First-principles data

compound  symmetry  system  theory  remark  result
Cd1 Ge1 Sr1  Pnma, orthorhombic  r2SCAN structure, axes b < a < c  HSE06  its Fermi surface is small, so slight doping could change this greatly  ballistic-limit conductance per cross-sectional area, current crossing the (001) plane 0.0363 ×10¹⁵ S/m²; ballistic-limit conductance per cross-sectional area, current crossing the (100) plane 0.0250 ×10¹⁵ S/m²; ballistic-limit conductance per cross-sectional area, current crossing the (010) plane 0.0316 ×10¹⁵ S/m²; ballistic-limit conductance per cross-sectional area, current crossing the (110) plane 0.0302 ×10¹⁵ S/m²; ballistic-limit conductance per cross-sectional area, current crossing the (101) plane 0.0322 ×10¹⁵ S/m²; ballistic-limit conductance per cross-sectional area, current crossing the (011) plane 0.0330 ×10¹⁵ S/m²
gas-phase dissociative ionization e⁻ + C6HF5 → C6HF4⁺ (SMILES Fc1[c]cc(F)c(F)c1F) + F + 2 e⁻  -  parent molecule: pentafluorobenzene  r²SCAN-D4//ωB97X-D3(BJ)  -  Eth (thermochemical, 0 K) 14.43 eV
silicon-rich a-SiN:H ([H] = 13 at.%, cell composition Si52N56H16)  -  reaction Si-N + HF → Si-F + H-N of one molecule with one Si-N bond, at one 1.85 Å bond picked for a low transition state, with the attacked Si bonded to 4 N, and the leaving N to 3 Si at angles of 110° and 131° to the bond  PBE0-D3(BJ) on r²SCAN+rVV10 geometries  the glass is a bond-switching model  computed Eg (Γ point, unreacted cell without the molecule) 4.08 eV
gas-phase reaction SiH3Cl → SiH2 + HCl  -  -  transition-state theory on PBE0-D3(BJ)//ωB97M-V  not checked against measurements; the saddle lies below the separated products  log10(k∞/s⁻¹) at 200 °C -18.1; log10(k∞/s⁻¹) at 300 °C -12.5; log10(k∞/s⁻¹) at 400 °C -8.5
formation of Ru(CH3O)(OH)F4 from RuOF4 and CH3OH via gas-phase addition  -  -  ωB97M-V//ωB97X-D3(BJ)  not checked against measurements; spin-contaminated  ΔH‡ (298 K, triplet path, vs. separated reactants) 88.0 kJ mol⁻¹
H-covered Si(001)-2×1  -  band of the Ge-H stretch of GeH bonded to B, Ge and two Si (one mode per cell) at the reacting site after the step BH3(g) + H* → BH2* + H2(g) (at a surface Ge atom next to Ge), 2.4 nm² cell  PBEsol  the product may have lower forms  d_avg of the bonds involved in the stretching mode 1.556 angstrom
wurtzite ZnO  P63mc, hexagonal  Li(Zn)-S(O) complex, charge -1, atom: Li with 3 O at 1.93 to 1.94 Å and 1 S at 2.27 Å, part of the defect  r²SCAN ΔSCF  such values missed their lab check, which had only other elements  Li 1s XPS chemical shift vs. Li on the Zn site (q = -1) -0.08 eV; initial-state contribution to the Li 1s core-level shift relative to substitutional Li on the Zn site in charge state -1 0.18 eV; final-state screening term in ΔEB(Li 1s) relative to Li_Zn(q = -1) -0.26 eV
Mg and Zr co-doped wurtzite AlN (8.33% and 8.33% of cation sites, respectively)  -  stress-free, one quasi-random Al40Mg4Zr4N48 cell  LDA  the same calculation in r2SCAN+rVV10 missed its lab check  basal-plane high-frequency permittivity ε∞,11, 3 ∥ c 4.90; high-frequency relative permittivity ε∞ along c 5.18
gaseous TiCl4(NCMe)  -  name: (acetonitrile)tetrachlorotitanium  binary-encounter-Bethe (BEB) theory on Hartree-Fock orbitals with an ωB97M-V threshold  not checked against measurements; Hartree-Fock's electronic state may differ from DFT's  electron-impact TICS at 12 eV 0.383 Å²; electron-impact TICS at 15 eV 2.49 Å²; electron-impact TICS at 20 eV 7.47 Å²; electron-impact TICS at 30 eV 14.3 Å²; electron-impact TICS at 50 eV 20.0 Å²; electron-impact TICS at 70 eV 21.2 Å²
clean RuAl(110) slab  -  surface Al atom (bonded to 6 Ru and 4 Al, and to Cl and Mo of the adsorbate; 0.2 Å below the adsorbate-free surface's top heavy atom) beside intact adsorbed MoO2Cl2, coverage 1.00 per nm²  PBEsol ΔSCF on r²SCAN+rVV10 geometries  its lab check passed, but had no case like this; partly dissociated, with a bond stretched by over 18%; at best metastable, as a reacted form is lower  EB(Al 2p3/2) − EB(substrate Al 2p3/2) 0.57 eV
gas-phase silylation Ir(EtCp)(cod) + SiH4 → Ir(SiH3)(cod) + EtCpH  -  EtCpH: 1-ethylcyclopentadiene, cod: 1,5-cyclooctadiene  r²SCAN-D4//ωB97X-D3(BJ)  not checked against measurements  enthalpy of the singlet transition state for step 2 of 2 relative to the separated reactants at 298 K 105.4 kJ mol⁻¹
amorphous InGaZnO4 of low density (5.24 g/cm³)  -  O atom (bonded to 1 In, 2 Ga and 1 Zn; 3.92 Å from the defect) at an O vacancy holding one H (charge -1; as H on metal; the missing O was bonded to 2 In and 2 Zn; nearest metals In at 1.5 Å, In at 2.1 Å, Zn at 2.5 Å, Zn at 2.6 Å and Ga at 3.9 Å)  r2SCAN  such values missed their lab check; a learned potential made the glass; metals trap two of the electrons, and in HSE06 such forms are almost never as stable as charge +1  NQCC C_Q for ¹⁷O 2.73 MHz; quadrupole asymmetry parameter η 0.76
amorphous In-Zn-O with In:Zn = 1:1  -  In atom (bonded to 6 O; 2.34 Å from the defect) at interstitial H (charge +1; as a hydroxyl; nearest metals In at 2.3 Å, Zn at 2.5 Å, In at 2.6 Å, In at 2.6 Å and In at 2.9 Å)  r2SCAN  not checked against measurements; a learned potential made the glass; without the cell's charged background, about 0.2 eV higher per unit of positive charge; with the core hole its sign may differ  initial-state indium 1s core-electron binding energy minus its mean value in the film without defects 0.16 eV; initial-state In 1s core-level binding energy shift relative to the same atom in the defect-free structure 0.04 eV
amorphous WO3 with 4.1 OH per nm² (a model of tungsten's native oxide)  -  reaction MoCl5 → MoCl4* + Cl* at a full inhibitor layer of butylphosphonic acid (bound by BuPO3H2 + OH* → PC4H10O3* + H2O; 1.4 per nm²), 1.46 nm² cell, gas at 10 Pa  transition-state theory on HSE06-D3(BJ)//r²SCAN+rVV10  not checked against measurements; from a constrained structure, not a true saddle; one patch of a glass that a learned potential made; with estimated vibrations  log10 of the rate constant from the adsorbed state in s⁻¹ at 400 °C 9.4
reaction 2 TaCl5(g) + 13/2 [AlH(CH3)2]2(g) → Ta2Al(s) + 5 Al(CH3)3(g) + 4 Al(CH3)2Cl(g) + 3 Al(CH3)Cl2(g) + 13/2 H2(g)  -  -  RPBE//rev-vdW-DF2  this method missed its lab check, putting depositions too far uphill  reaction energy from total electronic energies -0.77 eV; ΔrG at 200 °C, pi = 1 bar for every gas -8.36 eV; ΔrG at 300 °C, pi = 1 bar for every gas -9.82 eV; ΔrG at 400 °C, pi = 1 bar for every gas -11.29 eV
Al adatom on free-standing 1H-WS2 monolayer with a W monovacancy  -  where it lands  r²SCAN+rVV10  this method missed its lab check  atom–sheet distance, measured from the sheet's mid-plane 0.01 angstrom